Calculated properties

| compound | space group | case | functional | Curie point from an HSE06 fit to magnetic orderings [K] | measured |
|---|---|---|---|---|---|
| V3O5F | Pmn2_1, No. 31 | - | HSE06 fit to orders, Monte Carlo | 119 | - |
| FeVO3 | R-3, No. 148 | transition: Curie | HSE06 fit to orders, Monte Carlo | 483 | FeVO3 (phase not stated): Curie temperature 445 K (approximate; small spontaneous net moment vanishes, vibrating coil magnetometer) |
| TaV3O8 | C2, No. 5 | transition: Curie | HSE06 fit to orders, Monte Carlo | 77 | - |
| vanadium(III) oxyfluoride | Pmn2_1, No. 31 | couplings: orders-hse06, transition: Curie, tesla: 5 | HSE06 fit to orders, Monte Carlo | 156 | - |
| NiRuTaO6 | Cmmm | transition: Curie | HSE06 fit to orders, Monte Carlo | 157 | - |
| NiTaO4 | I4_1md, No. 109 | - | HSE06 fit to orders, Monte Carlo | 215 | - |
| Lu2NiCrO6 | P2_1/c, No. 14 | couplings: orders-hse06, transition: Curie, tesla: 5 | HSE06 fit to orders, Monte Carlo | 44 | - |
| Ni4CoGeO8 | F-43m | transition: Curie | HSE06 fit to orders, Monte Carlo | 515 | - |